DFT (r2SCAN) run on TiZrNSe (R3m, No. 160) finished: V/N = 14.6 Å^3/atom
DFT (PBEsol) run on indium monoantimonide-I, +3.6% [110] uniaxial strain finished: lowest optical-branch frequency at the BZ center (negative for an imaginary mode) = 168.3 1/cm